Calculated properties

According to HSE06, Ba3Gd2W2O12 in Pn-3m (remark: the magnetic order is undecided) has a maximum atomic magnetic moment μ_max of 6.86 Bohr magnetons, a spontaneous magnetization of 0.55 T and an energy gain of the FM state over the most stable alternative spin configuration of 0.0 meV per magnetic atom.